Computed values

Within r²SCAN on HSE06 geometries, a vanadium interstitial in diamond cubic elemental silicon (charge +1, spin 2, about D2d symmetry, nucleus: Si with 4 Si at 2.33 to 2.41 Å and 1 V at 2.48 Å, 2.48 Å from the atom with the most spin, mean of 4 alike) (remark: the ground state is unsure) is found to have a spin density integrated over the atom's Voronoi cell of 0.093 electrons.